Calculated properties

1. ordered BeTe₀.₂₅Se₀.₇₅ (#215): r²SCAN electron effective mass 0.32 m_e